Simulation summary

trigonal Ge₂Al₂O₅ (space group P3̄m1) | rev-vdW-DF2 | average volume per atom 11.2 Å³ per atom